Relaxed structures from a DFT study of a Si vacancy near the interface of SiO2 on the polar faces of 4H-SiC (model 4)

They can include metastable forms and reference structures, such as a clean host or a free molecule. Learned potentials proposed many of the starting structures, and made any amorphous part.

A periodic cell (C92H8O62Si117, charge -2), relaxed in HSE06:
279
Lattice="11.0972 0 0 -0.4268 11.089 0 -0.2095 -0.4619 25.8273" pbc="T T T"
C 9.668 1.137 0.721
C 6.652 1.865 0.69
C 8.86 4.113 0.667
C 10.297 9.291 0.702
C 7.185 9.949 0.693
C 4.061 10.506 0.675
C 1.505 0.246 0.82
C 0.717 3.312 0.769
C 5.903 4.66 0.831
C -0.028 6.296 0.808
C 8.074 7.038 0.817
C 5.074 7.66 0.809
C 3.694 2.464 0.852
C 2.922 5.455 0.852
O 2.297 8.192 1.046
Si 6.224 0.054 1.194
Si 8.397 2.348 1.306
Si 8.979 10.477 1.325
Si 3.256 0.683 1.362
Si 0.279 1.52 1.383
Si 2.433 3.738 1.395
Si 10.575 4.566 1.367
Si 7.612 5.299 1.385
Si 4.626 5.947 1.374
Si 1.683 6.711 1.417
Si 9.809 7.57 1.356
Si 6.763 8.23 1.375
Si 3.77 8.85 1.421
Si 5.382 2.986 1.516
C 0.211 10.219 1.574
C 0.653 9.793 3.044
C 6.282 0.091 3.172
C 8.414 2.334 3.226
C 8.832 10.46 3.232
C 3.299 0.799 3.27
C 0.298 1.606 3.268
C 2.449 3.772 3.293
C 10.552 4.548 3.265
C 7.584 5.278 3.278
C 4.615 5.982 3.28
C 1.606 6.725 3.288
C 9.73 7.517 3.261
C 6.732 8.233 3.27
C 3.757 8.938 3.289
C 5.427 3.028 3.356
Si 1.565 0.348 3.84
Si 1.99 8.509 3.763
Si 10.128 9.26 3.844
Si 7.14 9.969 3.839
Si 9.698 1.088 3.851
Si 6.726 1.794 3.865
Si 3.712 2.522 3.904
Si 0.731 3.309 3.879
Si 8.856 4.041 3.876
Si 5.884 4.767 3.906
Si 2.892 5.504 3.885
Si -0.106 6.272 3.878
Si 8.023 7.013 3.871
Si 5.031 7.72 3.888
Si 4.169 10.676 3.854
C 2.012 8.503 5.713
C 1.599 0.349 5.751
C 9.705 1.094 5.762
C 6.736 1.812 5.771
C 3.736 2.551 5.79
C 0.743 3.309 5.774
C 8.863 4.04 5.774
C 5.888 4.776 5.789
C 2.894 5.519 5.772
C -0.104 6.267 5.771
C 8.012 7.005 5.771
C 5.029 7.737 5.777
C 10.143 9.234 5.752
C 7.15 9.967 5.755
C 4.179 10.694 5.761
Si 8.012 0.59 6.398
Si 5.029 1.321 6.396
Si 2.024 2.075 6.384
Si 10.14 2.811 6.399
Si 7.165 3.54 6.401
Si 4.174 4.284 6.387
Si 1.18 5.032 6.38
Si 9.29 5.769 6.388
Si 6.303 6.508 6.396
Si 3.305 7.263 6.356
Si 0.325 8.003 6.367
Si 8.435 8.738 6.372
Si 5.455 9.467 6.392
Si 2.461 10.211 6.361
Si 10.566 10.956 6.375
C 11.005 -0.124 8.279
C 8.02 0.598 8.305
C 5.042 1.33 8.303
C 2.04 2.092 8.28
C 10.151 2.814 8.31
C 7.175 3.55 8.309
C 4.187 4.288 8.274
C 1.191 5.035 8.269
C 9.294 5.77 8.285
C 6.301 6.511 8.292
C 3.322 7.258 8.263
C 0.334 8.001 8.275
C 8.441 8.737 8.278
C 5.465 9.473 8.303
C 2.477 10.218 8.27
Si 1.626 0.369 8.877
Si 9.721 1.087 8.93
Si 6.747 1.829 8.933
Si 3.757 2.568 8.885
Si 0.763 3.324 8.909
Si 8.884 4.051 8.931
Si 5.886 4.781 8.905
Si 2.905 5.52 8.866
Si -0.088 6.264 8.875
Si 8.008 7.006 8.884
Si 5.024 7.751 8.906
Si 2.051 8.492 8.877
Si 10.149 9.243 8.88
Si 7.174 9.967 8.926
Si 4.181 10.696 8.923
C 2.918 5.509 10.74
C 1.642 0.386 10.755
C 9.725 1.087 10.843
C 6.759 1.84 10.838
C 3.771 2.569 10.763
C 0.771 3.336 10.812
C 8.899 4.061 10.842
C 5.889 4.781 10.799
C -0.074 6.265 10.754
C 8.012 7.006 10.76
C 5.033 7.758 10.812
C 2.061 8.49 10.763
C 10.162 9.25 10.765
C 7.186 9.973 10.836
C 4.191 10.698 10.84
Si 1.647 6.744 11.339
Si 9.738 7.508 11.317
Si 0.79 9.749 11.342
Si 3.348 0.874 11.422
Si 0.348 1.601 11.398
Si 5.449 3.054 11.439
Si 2.506 3.785 11.405
Si 7.592 5.284 11.42
Si 4.602 6.021 11.392
Si 6.755 8.245 11.424
Si 6.332 0.116 11.469
Si 8.466 2.344 11.485
Si 10.607 4.58 11.487
Si 3.74 8.971 11.474
Si 8.896 10.441 11.504
C 9.741 7.507 13.136
C 1.692 6.694 13.182
C 0.841 9.801 13.185
C 3.397 1.035 13.343
C 0.343 1.61 13.255
C 2.632 3.663 13.312
C 7.562 5.275 13.314
C 4.587 6.029 13.267
C 6.774 8.241 13.32
C 6.344 0.124 13.369
C 8.463 2.366 13.412
C 5.296 3.009 13.36
C 10.648 4.611 13.492
C 3.724 8.977 13.457
C 8.918 10.412 13.527
Si 1.662 0.42 13.848
C 3.768 2.573 13.771
Si 8.1 7.014 13.836
Si 0.856 3.283 13.944
Si 5.802 4.775 13.894
Si 2.918 5.461 13.881
Si -0.002 6.481 13.918
Si 5.081 7.708 13.924
Si 1.892 8.424 13.912
Si 10.346 9.102 13.922
Si 9.776 1.106 13.987
Si 6.73 1.865 13.998
Si 8.869 4.124 14.035
Si 7.138 9.942 14.038
Si 4.187 10.759 13.964
H 3.746 2.585 14.863
C 0.379 8.011 15.131
O 8.472 6.984 15.446
O 1.495 0.441 15.495
O 5.63 4.899 15.521
O 2.763 5.452 15.514
O 5.372 7.501 15.534
O 10.058 1.202 15.618
O 6.951 1.938 15.623
O 0.88 3.013 15.583
O 4.274 10.69 15.607
O 8.664 4.386 15.671
O 6.79 9.882 15.667
Si 0.471 1.535 16.153
H 0.374 8.058 16.213
Si 8.486 5.772 16.534
Si 5.592 6.208 16.499
Si 5.489 10.247 16.595
Si 2.872 5.476 17.131
Si 6.784 1.875 17.228
O 7.033 6.032 17.275
O 4.274 6.28 17.447
O 9.755 5.784 17.538
O 6.295 0.388 17.556
O 5.602 2.902 17.575
O 1.402 5.983 17.609
O 0.59 1.468 17.733
O 4.96 9.226 17.74
O 3.255 4.085 17.858
O 8.086 2.034 18.191
Si -0.024 6.266 18.367
O -0.247 7.871 18.498
Si 4.531 3.453 18.645
Si 0.305 0.913 19.221
O -0.546 10.43 19.163
Si 4.737 9.637 19.311
O 4.117 -0.231 19.522
O 3.837 2.29 19.463
Si 0.085 9.007 19.608
O 5.441 4.349 19.659
O 1.687 9.109 19.723
O 10.189 1.836 19.791
Si 8.561 1.978 19.764
O 0.006 5.543 19.828
O 6.148 9.914 19.996
O 1.684 0.964 20.058
O 4.146 8.356 20.075
Si 3.3 0.986 20.199
O 2.297 6.588 20.231
O 7.929 3.355 20.372
Si 2.651 8.121 20.589
O 8.062 0.737 20.68
Si 6.47 3.923 20.858
Si 1.125 5.755 21.006
O 8.436 9.261 21.036
O -0.384 8.469 21.051
Si 7.231 10.315 21.102
O 1.802 4.378 21.536
O 5.785 2.683 21.618
O 8.721 6.719 21.728
O 3.666 1.139 21.766
O 6.636 5.196 21.824
Si 9.348 8.21 21.871
O 2.459 8.397 22.157
O 0.743 6.536 22.349
Si 4.555 2.232 22.553
O 6.733 10.129 22.621
Si 7.591 6.127 22.74
O 3.743 3.544 22.998
Si 2.47 4.525 23.027
O 6.757 7.422 23.323
Si 1.912 7.412 23.39
O 2.887 6.037 23.494
O 9.408 8.384 23.483
Si 6.37 8.991 23.735
O 5.199 1.574 23.882
O 8.263 5.149 23.886
O 4.798 9.181 23.892
O 7.653 2.538 24.081
O 10.136 3.217 24.131
O -0.194 10.21 24.139
O 1.131 1.483 24.246
O 1.446 4.031 24.157
O 2.438 10.63 24.177
O 0.676 7.746 24.448
Si 8.667 3.711 24.603
Si 3.335 9.293 24.627
Si 10.505 8.73 24.666
Si 1.429 -0.021 24.784
Si 0.504 2.877 24.759
Si 6.263 2.264 24.883
O 7.169 9.398 25.083
O 5.739 3.818 25.251
H 9.45 0.683 25.452
H -0.215 5.837 25.54
H 4.821 7.183 25.541
H 3.556 2.048 25.587
H 2.699 5.04 25.593
H 7.832 6.568 25.554

A periodic cell (C92H8O62Si117, charge -3, net moment 1 μB), relaxed in HSE06:
279
Lattice="11.0972 0 0 -0.4268 11.089 0 -0.2095 -0.4619 25.8273" pbc="T T T"
C 10 9.15 0.453
C 1.678 0.52 0.686
C 9.739 1.117 0.742
C 6.71 1.92 0.719
C 0.741 3.341 0.734
C 8.873 4.117 0.673
C 2.361 8.4 0.672
C 7.152 9.978 0.712
C 2.935 5.515 0.822
C -0.063 6.289 0.778
C 8.032 6.994 0.848
C 4.167 10.668 0.753
C 3.796 2.577 0.887
C 5.916 4.714 0.852
C 5.097 7.736 0.873
Si 8.964 10.414 1.224
Si 6.298 0.146 1.269
Si 0.389 1.552 1.344
Si 8.465 2.353 1.312
Si 10.594 4.581 1.35
Si 1.65 6.803 1.309
Si 9.769 7.579 1.284
Si 3.279 0.824 1.374
Si 2.471 3.793 1.373
Si 7.617 5.297 1.41
Si 4.636 6.008 1.391
Si 6.791 8.239 1.405
Si 3.852 8.987 1.543
Si 5.442 3.058 1.552
C 6.349 0.126 3.216
C 8.474 2.346 3.232
C 1.669 6.794 3.232
C 9.767 7.529 3.227
C 8.918 10.452 3.189
C 3.355 0.843 3.288
C 0.369 1.594 3.256
C 2.49 3.808 3.283
C 10.605 4.559 3.255
C 7.627 5.289 3.301
C 4.658 6.015 3.296
C 6.781 8.255 3.297
C 5.481 3.059 3.388
C 3.81 8.983 3.376
C 0.814 9.716 3.393
Si 1.635 0.305 3.845
Si 9.767 1.084 3.822
Si -0.052 6.308 3.831
Si 10.245 9.251 3.818
Si 7.224 9.988 3.842
Si 6.786 1.827 3.888
Si 3.752 2.556 3.912
Si 0.781 3.307 3.865
Si 8.912 4.057 3.876
Si 5.928 4.797 3.925
Si 2.924 5.546 3.864
Si 8.083 7.033 3.872
Si 5.086 7.748 3.92
Si 2.04 8.533 3.88
Si 4.218 10.728 3.891
C 1.655 0.384 5.793
C 9.756 1.099 5.753
C 6.786 1.833 5.792
C 3.78 2.576 5.804
C 0.79 3.322 5.772
C 8.912 4.053 5.78
C 5.931 4.797 5.809
C 2.936 5.539 5.77
C -0.052 6.285 5.752
C 8.06 7.017 5.781
C 5.082 7.75 5.808
C 2.097 8.481 5.808
C 10.168 9.236 5.777
C 7.202 9.983 5.765
C 4.226 10.721 5.793
Si 8.066 0.604 6.398
Si 5.072 1.347 6.408
Si 2.067 2.091 6.398
Si 10.189 2.815 6.388
Si 7.212 3.559 6.406
Si 4.212 4.304 6.388
Si 1.222 5.049 6.367
Si 9.343 5.785 6.378
Si 6.357 6.524 6.407
Si 3.363 7.262 6.4
Si 0.37 8.018 6.373
Si 8.484 8.751 6.385
Si 5.503 9.487 6.4
Si 2.502 10.225 6.383
Si 10.618 10.958 6.37
C -0.056 -0.116 8.29
C 8.058 0.607 8.314
C 5.078 1.345 8.318
C 2.078 2.11 8.3
C 10.189 2.819 8.311
C 7.214 3.561 8.318
C 4.222 4.3 8.282
C 1.227 5.047 8.27
C 9.335 5.779 8.287
C 6.343 6.52 8.306
C 3.37 7.256 8.302
C 0.368 8.008 8.292
C 8.47 8.745 8.299
C 5.502 9.485 8.318
C 2.516 10.229 8.297
Si 1.659 0.381 8.881
Si 9.76 1.093 8.93
Si 6.784 1.838 8.934
Si 3.791 2.581 8.891
Si 0.797 3.336 8.909
Si 8.924 4.058 8.925
Si 5.921 4.79 8.903
Si 2.94 5.524 8.876
Si -0.051 6.273 8.875
Si 8.047 7.015 8.886
Si 5.066 7.759 8.916
Si 2.087 8.498 8.882
Si 10.182 9.252 8.882
Si 7.21 9.977 8.932
Si 4.216 10.708 8.931
C 1.667 0.393 10.766
C 6.785 1.842 10.845
C 3.798 2.574 10.772
C 0.795 3.341 10.82
C 8.927 4.063 10.844
C 5.915 4.783 10.799
C 2.942 5.509 10.753
C -0.047 6.268 10.761
C 8.041 7.011 10.767
C 5.063 7.764 10.823
C 2.087 8.494 10.775
C 10.188 9.257 10.777
C 7.212 9.981 10.849
C 9.751 1.091 10.853
C 4.218 10.704 10.854
Si 1.672 6.748 11.343
Si 9.767 7.513 11.318
Si 0.815 9.756 11.348
Si 3.371 0.879 11.427
Si 0.372 1.606 11.404
Si 5.475 3.057 11.438
Si 2.528 3.784 11.407
Si 7.617 5.287 11.408
Si 4.63 6.025 11.387
Si 6.781 8.252 11.426
Si 6.356 0.119 11.477
Si 8.489 2.344 11.484
Si 10.632 4.584 11.486
Si 3.764 8.975 11.475
Si 8.919 10.445 11.511
C 9.76 7.51 13.139
C 1.709 6.693 13.191
C 0.857 9.806 13.197
C 0.356 1.612 13.268
C 2.647 3.66 13.314
C 7.578 5.274 13.296
C 4.61 6.028 13.262
C 6.787 8.244 13.323
C 6.355 0.122 13.385
C 3.41 1.038 13.351
C 8.471 2.359 13.414
C 5.313 3.009 13.361
C 10.661 4.611 13.5
C 3.74 8.974 13.459
C 8.927 10.411 13.552
C 3.784 2.575 13.776
Si 8.11 7.014 13.809
Si 1.676 0.424 13.859
Si 5.823 4.773 13.88
Si 2.943 5.456 13.861
Si 0.012 6.481 13.921
Si 5.095 7.707 13.919
Si 1.908 8.425 13.913
Si 10.36 9.104 13.927
Si 9.787 1.107 13.993
Si 6.737 1.862 14.003
Si 0.87 3.285 13.95
Si 8.875 4.115 14.011
Si 4.192 10.756 13.964
Si 7.139 9.937 14.062
H 3.767 2.59 14.867
C 0.392 8.014 15.136
O 8.443 6.978 15.424
O 1.502 0.451 15.511
O 5.663 4.895 15.512
O 2.83 5.425 15.496
O 5.37 7.497 15.538
O 10.062 1.214 15.628
O 6.926 1.922 15.636
O 0.891 3.021 15.597
O 8.616 4.352 15.638
O 4.24 10.674 15.61
O 6.747 9.857 15.692
Si 0.474 1.543 16.163
H 0.394 8.07 16.216
Si 8.462 5.746 16.478
Si 5.61 6.199 16.489
Si 5.432 10.211 16.613
Si 2.901 5.486 17.104
Si 6.719 1.846 17.232
O 7.046 6.021 17.276
O 9.782 5.741 17.395
O 1.442 6.077 17.505
O 4.307 6.261 17.454
O 6.239 0.357 17.566
O 5.518 2.862 17.57
O 0.567 1.475 17.751
O 4.839 9.207 17.76
O 3.207 4.107 17.888
O 8.004 2.02 18.211
Si -0.018 6.214 18.221
O -0.329 7.782 18.498
Si 4.474 3.432 18.657
O 10.514 10.389 19.089
Si 0.239 0.878 19.215
Si 4.563 9.619 19.325
O 3.928 -0.26 19.485
O 3.747 2.278 19.464
O 0.043 5.263 19.541
Si -0.021 8.952 19.578
O 5.401 4.313 19.667
O 1.579 9.004 19.724
O 10.1 1.761 19.792
Si 8.479 1.956 19.782
O 5.948 9.983 20.003
O 1.585 0.951 20.106
Si 3.204 0.983 20.215
O 2.235 6.472 20.203
O 4.005 8.358 20.172
O 7.907 3.366 20.376
Si 2.504 8.019 20.62
O 7.926 0.749 20.712
Si 1.07 5.476 20.767
Si 6.438 3.901 20.869
O 8.253 9.283 20.904
O 10.548 8.468 21.01
Si 7.055 10.325 21.098
O 1.778 4.169 21.401
O 5.786 2.618 21.586
O 8.556 6.772 21.72
O 3.646 1.123 21.765
Si 9.154 8.28 21.804
O 6.558 5.162 21.855
O 0.372 6.209 22.012
O 2.118 8.211 22.179
Si 4.565 2.202 22.547
O 6.538 10.054 22.6
Si 7.493 6.128 22.77
O 3.775 3.56 22.914
Si 2.404 4.382 22.914
Si 1.346 7.054 23.05
O 2.566 5.964 23.28
O 6.617 7.386 23.374
O 9.209 8.617 23.36
Si 6.22 8.951 23.77
O 5.2 1.596 23.899
O 8.223 5.176 23.887
O 4.613 9.047 23.943
O 2.928 -0.383 24.137
O 0.944 1.427 24.061
O 7.636 2.573 24.073
O 10.111 3.278 24.114
O 1.456 3.909 24.087
O -0.039 10.079 24.075
O 0.288 7.487 24.158
Si 8.648 3.742 24.618
Si 10.342 8.727 24.602
Si 0.46 2.814 24.718
Si 1.436 0.011 24.758
Si 6.268 2.299 24.914
Si 3.434 9.633 24.897
O 6.973 9.476 25.084
O 2.461 8.276 25.183
O 5.745 3.853 25.269
H 9.551 0.672 25.471
H -0.265 5.812 25.512
H 3.634 2.106 25.622
H 2.765 5.063 25.559
H 7.79 6.552 25.586
H 4.81 7.295 25.609

A periodic cell (C92H8O62Si117), relaxed in HSE06:
279
Lattice="11.0972 0 0 -0.4268 11.089 0 -0.2095 -0.4619 25.8273" pbc="T T T"
C 9.704 1.166 0.708
C 6.688 1.902 0.723
C 8.881 4.138 0.656
C 10.374 9.282 0.675
C 7.231 9.983 0.699
C 1.537 0.262 0.833
C 0.738 3.334 0.76
C 5.917 4.69 0.804
C 2.946 5.505 0.806
C 0.002 6.324 0.782
C 8.106 7.065 0.799
C 5.112 7.713 0.777
C 4.158 10.67 0.751
C 3.712 2.527 0.855
O 2.36 8.253 0.907
Si 6.359 0.135 1.314
Si 8.441 2.386 1.322
Si 9.066 10.498 1.313
Si 3.248 0.797 1.431
Si 0.299 1.558 1.396
Si 2.447 3.8 1.391
Si 10.599 4.596 1.362
Si 7.633 5.327 1.371
Si 4.65 5.987 1.355
Si 1.718 6.773 1.369
Si 9.837 7.583 1.36
Si 6.808 8.261 1.372
Si 3.809 8.882 1.391
Si 5.407 3.037 1.535
C 0.233 10.242 1.581
C 0.682 9.823 3.05
C 6.323 0.135 3.215
C 8.443 2.367 3.227
C 1.638 6.784 3.24
C 9.754 7.547 3.25
C 3.782 8.998 3.241
C 8.864 10.485 3.216
C 3.32 0.847 3.291
C 0.323 1.637 3.267
C 2.468 3.818 3.279
C 10.577 4.584 3.251
C 7.604 5.309 3.259
C 4.638 6.024 3.254
C 6.759 8.27 3.256
C 5.449 3.066 3.362
Si 2.013 8.553 3.763
Si 1.58 0.38 3.865
Si 9.721 1.115 3.86
Si 6.757 1.845 3.895
Si 3.731 2.577 3.923
Si 0.752 3.346 3.883
Si 8.881 4.079 3.878
Si 5.906 4.81 3.907
Si 2.913 5.551 3.873
Si -0.075 6.308 3.867
Si 8.046 7.041 3.87
Si 5.057 7.759 3.875
Si 10.152 9.284 3.853
Si 7.181 9.994 3.859
Si 4.196 10.72 3.875
C 2.036 8.535 5.695
C 10.163 9.26 5.747
C 1.616 0.376 5.754
C 9.725 1.119 5.757
C 6.757 1.846 5.778
C 3.752 2.584 5.79
C 0.762 3.337 5.765
C 8.883 4.07 5.765
C 5.905 4.81 5.78
C 2.912 5.553 5.753
C -0.079 6.296 5.752
C 8.032 7.032 5.759
C 5.045 7.771 5.755
C 7.174 9.993 5.755
C 4.198 10.723 5.758
Si 11.009 -0.109 6.385
Si 8.033 0.618 6.407
Si 5.047 1.354 6.404
Si 2.04 2.104 6.392
Si 10.158 2.837 6.401
Si 7.184 3.574 6.408
Si 4.191 4.318 6.388
Si 1.2 5.06 6.377
Si 9.312 5.796 6.385
Si 6.321 6.538 6.393
Si 3.324 7.291 6.353
Si 0.346 8.028 6.366
Si 8.456 8.761 6.379
Si 5.475 9.495 6.396
Si 2.479 10.238 6.369
C 11.019 -0.105 8.277
C 8.034 0.617 8.303
C 5.055 1.35 8.299
C 2.053 2.111 8.277
C 10.165 2.832 8.303
C 7.189 3.572 8.304
C 4.199 4.309 8.265
C 1.205 5.054 8.259
C 9.31 5.79 8.275
C 6.314 6.533 8.28
C 3.336 7.279 8.252
C 0.35 8.02 8.265
C 8.456 8.756 8.273
C 5.479 9.493 8.296
C 2.491 10.236 8.266
Si 1.638 0.387 8.882
Si 9.735 1.105 8.934
Si 6.76 1.849 8.934
Si 3.769 2.588 8.887
Si 0.775 3.343 8.911
Si 8.899 4.07 8.93
Si 5.898 4.801 8.902
Si 2.917 5.54 8.865
Si -0.073 6.282 8.874
Si 8.023 7.024 8.881
Si 5.037 7.771 8.905
Si 2.064 8.509 8.879
Si 10.164 9.26 8.883
Si 7.189 9.985 8.928
Si 4.194 10.715 8.927
C 2.926 5.519 10.735
C -0.064 6.276 10.749
C 1.651 0.397 10.754
C 9.734 1.097 10.841
C 6.767 1.849 10.832
C 3.779 2.58 10.758
C 0.779 3.346 10.807
C 8.909 4.071 10.835
C 5.897 4.791 10.788
C 8.021 7.018 10.751
C 5.04 7.768 10.804
C 2.07 8.5 10.759
C 10.172 9.261 10.762
C 7.195 9.984 10.832
C 4.199 10.708 10.836
Si 1.656 6.753 11.34
Si 9.747 7.517 11.313
Si 0.798 9.759 11.343
Si 3.356 0.884 11.424
Si 0.356 1.611 11.401
Si 5.457 3.063 11.434
Si 2.512 3.792 11.402
Si 7.6 5.293 11.408
Si 4.611 6.031 11.385
Si 6.761 8.254 11.419
Si 6.34 0.124 11.469
Si 8.473 2.351 11.482
Si 10.616 4.589 11.486
Si 3.747 8.98 11.473
Si 8.903 10.45 11.505
C 9.745 7.511 13.13
C 1.697 6.693 13.183
C 0.845 9.804 13.184
C 3.401 1.038 13.344
C 0.346 1.612 13.259
C 2.634 3.661 13.305
C 7.565 5.276 13.293
C 4.593 6.029 13.258
C 6.774 8.242 13.312
C 6.346 0.123 13.369
C 8.461 2.362 13.406
C 5.301 3.01 13.353
C 10.651 4.612 13.492
C 3.728 8.977 13.451
C 8.92 10.413 13.525
C 3.772 2.576 13.766
Si 8.099 7.015 13.815
Si 1.666 0.422 13.852
Si 5.809 4.773 13.879
Si 2.927 5.454 13.866
Si -0.001 6.482 13.916
Si 5.082 7.707 13.918
Si 1.896 8.426 13.909
Si 10.348 9.105 13.918
Si 9.777 1.107 13.986
Si 6.729 1.862 13.996
Si 0.858 3.282 13.952
Si 8.866 4.118 14.013
Si 7.138 9.938 14.037
Si 4.188 10.757 13.964
H 3.754 2.592 14.858
C 0.38 8.014 15.129
O 8.448 6.974 15.427
O 1.495 0.439 15.501
O 5.644 4.888 15.508
O 2.798 5.405 15.502
O 5.358 7.491 15.533
O 10.052 1.198 15.62
O 6.933 1.91 15.629
O 0.878 3.006 15.598
O 8.622 4.357 15.642
O 4.266 10.672 15.61
O 6.782 9.862 15.667
Si 0.464 1.524 16.158
H 0.378 8.067 16.211
Si 8.456 5.746 16.488
Si 5.595 6.193 16.486
Si 5.476 10.21 16.592
Si 2.893 5.437 17.111
Si 6.758 1.833 17.228
O 7.031 6.017 17.273
O 9.757 5.74 17.445
O 4.288 6.235 17.453
O 6.283 0.341 17.573
O 5.567 2.853 17.589
O 1.427 5.99 17.558
O 0.56 1.424 17.749
O 4.93 9.172 17.731
O 3.227 4.058 17.9
O 8.051 2.011 18.207
Si -0.028 6.183 18.262
O -0.283 7.76 18.55
Si 4.5 3.392 18.66
Si 0.277 0.837 19.22
O -0.558 10.345 19.163
Si 4.715 9.539 19.302
O 4.107 -0.323 19.547
O 3.815 2.218 19.488
O 0.008 5.294 19.643
Si 0.051 8.921 19.618
O 5.401 4.26 19.713
O 1.656 8.998 19.749
O 10.141 1.721 19.825
Si 8.519 1.929 19.771
O 6.148 9.765 19.981
O 1.662 0.875 20.072
O 4.109 8.27 20.108
Si 3.28 0.9 20.193
O 2.253 6.448 20.233
O 7.917 3.313 20.413
Si 2.612 7.99 20.576
O 7.934 0.712 20.685
Si 1.081 5.484 20.821
Si 6.452 3.858 20.89
O -0.423 8.409 21.081
Si 7.15 10.288 21.107
O 8.442 9.35 21.201
O 1.799 4.17 21.444
O 5.808 2.61 21.697
O 8.6 6.75 21.729
O 3.679 1.021 21.776
O 6.576 5.144 21.861
Si 9.311 8.195 21.907
O 0.482 6.228 22.147
O 2.334 8.188 22.171
Si 4.563 2.11 22.563
O 6.519 10.071 22.593
Si 7.524 6.095 22.751
Si 2.435 4.344 22.944
O 3.724 3.403 23.027
Si 1.577 7.049 23.048
O 2.737 5.913 23.316
O 6.673 7.389 23.381
O 9.458 8.274 23.534
Si 6.319 8.951 23.747
O 5.181 1.426 23.942
O 8.241 5.139 23.884
O 4.678 9.115 23.985
O 7.627 2.523 24.078
O 10.106 3.177 24.12
O 1.407 3.964 24.098
O -0.083 10.112 24.102
O 1.096 1.445 24.243
O 2.451 10.632 24.175
O 0.798 7.668 24.313
Si 8.649 3.699 24.598
Si -0.506 8.652 24.656
Si 1.4 -0.025 24.822
Si 0.467 2.847 24.759
Si 3.792 10.127 24.813
Si 6.262 2.241 24.905
O 7.066 9.496 25.064
O 5.709 3.79 25.23
H 9.475 0.732 25.44
H 2.726 5.061 25.544
H -0.226 5.841 25.515
H 7.871 6.598 25.536
H 4.869 7.216 25.51
H 3.559 2.112 25.591
